Calculated properties

transition-state theory on optB88-vdW//r2SCAN+rVV10 run on TiN (100), bare, tricarbonyl(trimethylenemethane)ruthenium adsorbed on a full inhibitor layer of phenol (bound by phenol → C6H5O* + ½ H2; 5.6 per nm²), lateral cell area 1.78 nm², under 10 Pa of gas (remark: not checked against measurements; with estimated vibrations) finished: log10(θ) at adsorption-desorption equilibrium for the intact molecule, 250 °C, reactions ignored = -9.4
transition-state theory on rev-vdW-DF2//r2SCAN+rVV10 run on pristine W(110), pentakis(dimethylamido)tantalum adsorbed on a full inhibitor layer of aniline (bound by aniline → C6H6N* + ½ H2; 2.7 per nm²), lateral cell area 1.48 nm², under 10 Pa of gas (remark: not checked against measurements; with estimated vibrations) finished: log10(θ) at adsorption-desorption equilibrium for the intact molecule, 250 °C, reactions ignored = -8.1